Q: What does LDA give for a (1 0 0)-oriented surface of TiMo [Cmmm] (10.9 Å thin film)?
A: The mean distance to the nearest neighbour is 2.562 Å, the distance between the film's outermost nuclei is 9.225 Å and the shortest distance between two atoms is 2.508 Å.

Task: estimate the r2SCAN+rVV10 result for a two-dimensional (2D) nanosheet of GeSb2Te4 (GST124) [R3m] (1-layer-thick film).
Answer: mean distance to the nearest neighbour 2.962 Å, height between the outermost atoms 11.08 Å and lattice constant a 4.220 Å

Task: estimate the GGA-PBEsol result for a (1 1 0)-oriented surface of LiAsSe2 [C2/m] (21.6 Å thin film) (remark: doubtful: the cells may differ in a second way, such as a distortion that only some of them made, so their differences needn't come from the stated change).
Answer: mean distance to the nearest neighbour 2.451 Å and shortest distance between two atoms 2.326 Å

Q: What does GGA-PBE give for a (1 0 0)-oriented surface of CoCuSi2 [Pmn2_1] (6.8 Å thin film)?
A: The mean distance to the nearest neighbour is 2.264 Å, the distance between the film's outermost nuclei is 5.106 Å and the shortest distance between two atoms is 2.220 Å.

Task: estimate the GGA-PBEsol result for a (1 0 0)-oriented surface of orthorhombic dinickel silicide (4.9 Å thin film).
Answer: mean distance to the nearest neighbour 2.285 Å, distance between the film's outermost nuclei 4.014 Å and shortest distance between two atoms 2.237 Å

Task: estimate the LDA result for a (11-20)-oriented surface of Ga5N2P2As [R3m] (5.4 Å thin film).
Answer: mean distance to the nearest neighbour 2.071 Å, distance between the film's outermost nuclei 4.557 Å and shortest distance between two atoms 1.846 Å

Q: What does GGA-PBEsol give for a (0 1 0)-oriented surface of Al4PAs2Sb [Cm] (8.1 Å thin film)?
A: The mean distance to the nearest neighbour is 2.425 Å, the distance between the film's outermost nuclei is 7.150 Å and the shortest distance between two atoms is 2.334 Å.

Task: estimate the PBE+D3(BJ) result for a sheet of NbSSe [R3m] (3 layers).
Answer: mean distance to the nearest neighbour 2.508 Å, height between the outermost atoms 15.38 Å and mean spacing of the layers 6.063 Å

Task: estimate the GGA-PBEsol result for the (001) surface of Ni3Al4 [C2/m] (13.6 Å film).
Answer: mean distance to the nearest neighbour 2.379 Å, distance between the film's outermost nuclei 11.92 Å and shortest distance between two atoms 2.334 Å

Task: estimate the GGA-PBE result for the (100) surface of Ag [C2/m] (10.3 Å film).
Answer: mean distance to the nearest neighbour 2.872 Å, distance between the film's outermost nuclei 8.617 Å and shortest distance between two atoms 2.860 Å

Task: estimate the GGA-PBEsol result for a (1 0 0)-oriented surface of Ag2NiSn [P4/nmm] (4.2 Å thin film).
Answer: mean distance to the nearest neighbour 2.610 Å, distance between the film's outermost nuclei 2.406 Å and shortest distance between two atoms 2.521 Å

Q: What does GGA-PBEsol give for a (1 0 0)-oriented surface of MgAs2O6 [P4_2/mnm] (4.5 Å thin film)?
A: The mean distance to the nearest neighbour is 1.779 Å, the distance between the film's outermost nuclei is 4.332 Å and the shortest distance between two atoms is 1.689 Å.

Task: estimate the r²SCAN result for a (1 0 0)-oriented surface of In2AlSb3 [I-4m2] (4.6 Å thin film).
Answer: mean distance to the nearest neighbour 2.717 Å, distance between the film's outermost nuclei 3.462 Å and shortest distance between two atoms 2.622 Å

Q: What does GGA-PBEsol give for a (0001)-oriented surface of Pb3Sn [P6_3/mmc] (14.1 Å thin film)?
A: The mean distance to the nearest neighbour is 3.282 Å, the distance between the film's outermost nuclei is 10.97 Å and the shortest distance between two atoms is 3.241 Å.

Q: What does GGA-PBE give for a (11-20)-oriented surface of MgZn3S3Se [R3m] (7.9 Å thin film)?
A: The mean distance to the nearest neighbour is 2.332 Å, the distance between the film's outermost nuclei is 6.442 Å and the shortest distance between two atoms is 2.263 Å.

Task: estimate the GGA-PBE result for a (11-20)-oriented surface of Y2ClF [R3m] (3.7 Å thin film).
Answer: mean distance to the nearest neighbour 2.420 Å, distance between the film's outermost nuclei 3.301 Å and shortest distance between two atoms 2.156 Å